Simulation summary

Within r²SCAN+rVV10, the etch step (*O)3SiF + HF(g) + H2O(g) → (*O)2SiF2 + *OH + H2O(g) (HF breaking the Si-O back bond, with H2O as the proton's relay; biaxially strained by +4%) on OH-terminated α-cristobalite SiO2(101) (4.9 single silanols/nm²) (1.76 nm² cell) is found to have a Si-F distance of the newly formed bond in the product of 1.58 Å and an O-H distance of the newly formed bond in the product of 0.96 Å.
Within B3LYP-D4/C-PCM, the 1st intermediate of aq. In-As cleavage by HCl (In(OH)2(H2O)-AsH2, cluster model for InAs) (3 further explicit waters, etchant at 1 mol/L, its parts already together, a path on which the metal first binds the new group; at this point: with the bond whole and a new group other than water on the metal) is found to have a length of the In–As bond to the leaving group of 2.588 Å, an indium–chlorine distance in the new bond of 2.459 Å and an angle between the newly bound group and the leaving group at the reaction center of 122 °.
missing O atom near the interface of amorphous Al2O3 with amorphous InGaZnO4 (2.0 Å into the amorphous Al2O3 from interface 1, at a site bonded to 2 Al + 1 In) was studied in HSE06 (remark: one site in one model; a lower structure may be missing; this method missed its lab check), where its effective electron correlation energy, U_eff, of the defect in charge state +1 equals -1.10 eV.
Within PBE0-D3(BJ)//ωB97X-D3(BJ), gaseous Mo(CO)3(CNMe) (name: tricarbonyl(methyl isocyanide)molybdenum) (remark: not checked against measurements) is found to have an adiabatic ionization energy (AIE) of 7.27 eV, an EA_v of 0.92 eV, an adiabatic electron affinity of 1.27 eV and a vertical detachment energy (VDE) of the anion of 1.87 eV.
The reaction HfCl4 → HfCl3* + Cl* at a full inhibitor layer of trimethoxy(propyl)silane (bound by Si(nPr)(OMe)3 + H* → SiC5H13O2* + CH4O; 2.5 per nm²) on amorphous HfO2 with 6.7 OH/nm² (1.19 nm² cell) was studied in r²SCAN+rVV10 (remark: not checked against measurements; from a constrained structure, not a true saddle; one patch of a glass that a learned potential made; the top may be a constrained point on the way into the layer), where its saddle-point energy relative to the isolated reactants equals -0.45 eV and its shift of the transition-state energy by the inhibitor, inhibited less uninhibited surface, each at its best site equals 1.83 eV.
wurtzite-type GaN with scandium substituted on 50% of the cation sites ((0001) film at +2% biaxial strain, one quasi-random Ga24Sc24N48 cell, single domain) was studied in PBEsol (remark: the same calculation in r2SCAN+rVV10 missed its lab check), where its d33,eff of a clamped film along the film normal equals 33.58 pm/V.
Within ωB97M-V//ωB97X-D3(BJ), the gas-phase dissociative electron attachment e⁻ + Rh(MeCp)(CO) → Rh(CO) + MeCp⁻ (remark: not checked against measurements; a ground state's spin is unsure) is found to have a thermochemical threshold at 0 K of 1.23 eV.
the Σ49 (9-14)[11-2] symmetric tilt grain boundary in fcc Cu was studied in r²SCAN + Landauer transport (remark: this method missed its lab check), where its areal resistance equals 0.153 fΩ m², its ⟨R⟩, average electron reflection probability equals 15.0 % and its specific Landauer conductance (per unit area) equals 0.9786 ×10¹⁵ S/m².
the reaction Al(CH3CH(CH2)CH3)3Br* + TiBr3* → Al(CH3CH(CH2)CH3)2Br* + Ti(CH3CH(CH2)CH3)Br3* on Al-terminated γ-TiAl(110) was studied in RPBE//rev-vdW-DF2 (remark: may include the slab's own magnetism), where its reaction barrier referenced to the separately adsorbed reactants equals 1.19 eV.
Within LAK on r²SCAN geometries, an O atom (bonded to 1 In, 1 Ga and 1 Zn; 3.49 Å from the defect) at interstitial H (charge -1; as a hydroxyl; nearest metals Ga at 2.4 Å, Zn at 2.5 Å, Zn at 2.5 Å, Zn at 2.7 Å and Ga at 2.7 Å) in non-crystalline In–Ga–Zn oxide with [In]:[Ga]:[Zn] = 1:3:2 (remark: such values missed their lab check; a learned potential made the glass; metals trap two of the electrons, and in HSE06 such forms are almost never as stable as charge +1; includes a lasting rearrangement of the glass) is found to have a ¹⁷O quadrupolar coupling constant C_Q of 2.63 MHz.
Within r²SCAN ΔSCF on HSE06 geometries, a Ge atom (bonded to 4 Si at 2.37 to 2.40 Å; 2.5 Å into the Si0.75Ge0.25 from the interface) in a stack of SiO2 on strain-free, (001)-oriented Si0.75Ge0.25 (remark: atoms' shifts narrowly missed their lab check; one small model of the interface; the alloy is an ordered stand-in) is found to have a ΔBE(Ge 2p) vs. the Si0.75Ge0.25 interior mean of -0.14 eV.
Within PBEsol on rescaled r²SCAN geometries, a free-standing 1.9 nm thick (110) film of RuAl (Pm-3m) (9 atomic layers, with 7.9 F atoms/nm² adsorbed in an ordered layer on the top face) is found to have a DOS(EF) normalised by the number of atoms in the conductor of 0.863 states/(eV atom).
Within rev-vdW-DF2, CH3C(N)NCH(CH2)CH2 adsorbed on Al/Co-terminated CoAl(110) is found to have a net adsorbate charge (Bader partitioning of the electron density) of -2.41 e, a ΔΦ (after minus before adsorption) at one adsorbate per 0.91 nm² of -1.19 eV and a wavenumber of the stiffest harmonic adsorbate mode of 3061 cm-1.
aluminum interstitial in amorphous Ta75Si25 (relaxed from the largest voids, mean over sites) was studied in PBEsol on r²SCAN geometries (remark: the same calculation in r2SCAN missed its lab check; a learned potential made the glass; single hops understate the barrier to diffusion), where its single-hop diffusion barrier, easiest hop equals 0.75 eV and its E_sol(TS) of the lowest-barrier hop, ref. bulk Al equals 1.75 eV.
Within RPBE//r²SCAN+rVV10, the reaction I* + H* → HI(g) (recombinative desorption) at two top atoms that surface each other across a trough (Si-I and Si-H) on Si(110) surface with its remaining dangling bonds terminated by H (1.25 nm² cell) (remark: not checked against measurements) is found to have a reaction energy ΔEr to the isolated products of 2.57 eV.
Bis(ethylcyclopentadienyl)ruthenium adsorbed on a full inhibitor layer of acetic acid (bound by AcOH → C2H3O2* + ½ H2; 7.4 per nm²) on bare W(110) (1.48 nm² cell) was studied in transition-state theory on r²SCAN+rVV10 (remark: not checked against measurements; with estimated vibrations), where its log10 of the first-order rate constant for molecular desorption in s⁻¹ at 150 °C equals 12.4.
Ag at an interstitial site in 4H-carborundum was studied in r²SCAN with HSE06 band edges (remark: a lower state may be missing; such peaks were too low in GaN), where its PL peak position for radiative electron capture by the +2 charge state equals 2.07 eV.
the aqueous cleavage of the Zr-O bond of Zr(OH)3-OZr(OH)3 (a cluster model of ZrO2) by acid hydrolysis with H3O⁺ (3 further explicit waters, etchant at 1 mol/L, hydrolysis) was studied in ωB97M-V/SMD//B3LYP-D4 (remark: this method missed its lab check; the change with temperature is unreliable; the metal has fewer neighbors than in many solids, so may react far more easily than its film; the metal may hold too few waters; ωB97M-V's barriers on metals are below measured ones; forms with a further bridge, which can be much lower, were left out), where its Gibbs free energy barrier at 80 °C (largest rise from the reactants or any preceding minimum) equals 59.4 kJ mol⁻¹, its log₁₀(k_TST/s⁻¹) per bond (80 °C, [etchant] = 1 M) equals 4.1, its Gibbs free energy barrier at 160 °C (largest rise from the reactants or any preceding minimum) equals 61.5 kJ mol⁻¹ and its log₁₀(k_TST/s⁻¹) per bond (160 °C, [etchant] = 1 M) equals 5.5.
Within r²SCAN+rVV10, MoCl5 on hydroxylated α-Al2O3(0001) with 15.3 bridging OH per nm² (coverage 0.73 per nm², reacted: MoOHCl5 (with OH from the surface, unbound)) (remark: not checked against measurements; other products may be lower) is found to have an E_ads for reactive adsorption from the gas phase (negative if exothermic) of -1.28 eV.
cleavage of hydrogen from surface-bound CH3OH, with CH2OH and H both staying adsorbed, on C54-TiSi2(111) terminated by silicon was studied in rev-vdW-DF2 (remark: this method missed its lab check), where its energy barrier for the surface reaction from the adsorbed initial state equals 1.38 eV and its transition-state energy referenced to the vapour-phase reactant equals 0.90 eV.
Within r²SCAN, C impurity at an interstitial site in the Σ75 asymmetric GB of fcc Rh, θ = 52.2°, (3 -4 0)/(2 -11 10) (site ranked 1 of 141 from the most stable by a learned potential, 0.92 solute atoms per nm²) (remark: not checked against measurements) is found to have a segregation energy relative to the most stable bulk Rh site (negative = bound) of -0.80 eV.
A defect pair of an O-site vacancy and F incorporated on the O sublattice in zinc monoxide (ZnO) (in the lowest form on its migration path) was studied in r²SCAN (remark: a rival form or path lies close; not checked against measurements), where its relaxation volume ΔV_rel of the +1 charge state, Fermi energy at the valence band edge equals -4.0 Å3 and its ΔV_rel (q = +1, EF = EC) equals -2.3 Å3.
Within rev-vdW-DF2, Al(dmap) adsorbed on Al-terminated θ-CuAl2(001) (dmap: 1-dimethylamino-2-propoxide) is found to have an adsorbate Al–N bond length of 2.12 Å and a longest C–N bond in the adsorbed species of 1.49 Å.
zinc blende AlN with Sb on 25% of the cation sites (stress-free, one quasi-random Al36Sb12N48 cell) was studied in HSE06 on r²SCAN+rVV10 geometries (remark: this method missed its lab check), where its theoretical E_gap (counting any defect levels) equals 1.31 eV.